C (space group Fd-3m), Ti at an interstitial site, uncharged / DFT-HSE06 (remark: from a small supercell, whose images affect the defect strongly) / nearest-neighbor Ti–C distance (3 C atoms) 1.79 Å / stretching force constant between titanium and each of its 3 nearest carbon atoms 28.6 eV/Å² / interatomic distance r(Ti–C) to the 4th closest C atom 1.82 Å / spring constant along the line from titanium to the 4th closest carbon atom 42.9 eV/Å² / distance from Ti to each of its 5th through 7th closest C neighbors 1.89 Å / radial spring constant between titanium and the 5th to 7th closest carbon atoms 19.5 eV/Å²